DFT results

At the r²SCAN+D3(BJ) level, C<sub>20</sub>H<sub>10</sub>N<sub>2</sub> (space group P-1) (under 6 GPa pressure) shows a longest distance from C to its first shell of neighbours of 1.440 Å and a change in volume of -19.10 %.
At the r²SCAN+D3(BJ) level, C16F8I2 (space group P21/c) (at 6 GPa) shows a longest distance from C to its first shell of neighbours of 1.406 Å and a change in volume of -19.64 %.
According to r²SCAN+D3(BJ), C<sub>5</sub>H<sub>10</sub>CdN<sub>4</sub>O<sub>4</sub>S<sub>2</sub> (space group P2<sub>1</sub>2<sub>1</sub>2<sub>1</sub>) (under 2 GPa pressure) has a longest distance from C to its first shell of neighbours of 1.325 Å and a change in volume of -7.599 %.
At the r2SCAN level, Sn5C4O (space group Immm) (+3% biaxial strain in the (001) plane) shows a longest distance from C to its first shell of neighbours of 2.513 Å and a strain normal to the (001) plane of -1.479 %.
According to r²SCAN+D3(BJ), C<sub>18</sub>Br<sub>6</sub> (space group Fdd2) (under 4.5 GPa pressure) has a longest distance from C to its first shell of neighbours of 1.382 Å and a change in volume of -18.19 %.
According to r2SCAN, Si<sub>4</sub>CSn<sub>3</sub> (space group Cm) (under 0.5 GPa pressure) has a longest distance from C to its first shell of neighbours of 2.206 Å and a change in volume of -0.673 %.
At the r²SCAN+D3(BJ) level, C<sub>5</sub>H<sub>5</sub>Br<sub>5</sub> (space group P2<sub>1</sub>/c) (under 8 GPa pressure) shows a longest distance from C to its first shell of neighbours of 1.087 Å and a change in volume of -23.35 %.
At the r2SCAN level, aluminum tetraoxycarbide (space group Cmc2<sub>1</sub>) shows a longest distance from C to its first shell of neighbours of 1.954 Å.
According to r2SCAN, carbon (space group C2/m) (uniaxial [100] strain of -0.5%) has a longest distance from C to its first shell of neighbours of 1.585 Å and a mean transverse strain of 0.030 %.
According to PBEsol, Ba5YC6 (space group C2/m) (-0.75% uniaxial strain along [010]) has a longest distance from C to its first shell of neighbours of 2.444 Å and a mean transverse strain of 0.318 %.
According to r²SCAN+D3(BJ), p-chloranil (C<sub>6</sub>Cl<sub>4</sub>O<sub>2</sub>) (under 4.5 GPa pressure) has a longest distance from C to its first shell of neighbours of 1.475 Å and a change in volume of -16.71 %.
At the r2SCAN level, Ge<sub>3</sub>Si<sub>3</sub>C<sub>4</sub> (space group Imm2) shows a longest distance from C to its first shell of neighbours of 2.009 Å.
According to r²SCAN+D3(BJ), C10H8Cl2CuI2N2 (space group P-1) (+0.5% uniaxial strain along [100]) has a longest distance from C to its first shell of neighbours of 1.388 Å and a mean transverse strain of -0.104 %.
According to HSE06+D3, C<sub>34</sub>H<sub>16</sub> (space group P2<sub>1</sub>/c) (ε<sub>biax</sub> = -1.5% in the (001) plane) has a longest distance from C to its first shell of neighbours of 1.458 Å.
At the r2SCAN level, Sc4CSeS2 (space group P-1) shows a longest distance from C to its first shell of neighbours of 2.400 Å.
At the HSE06+D3 level, C<sub>6</sub>H<sub>14</sub>N<sub>2</sub> (space group P2<sub>1</sub>/c) (ε<sub>biax</sub> = +2.25% in the (001) plane) shows a longest distance from C to its first shell of neighbours of 1.105 Å.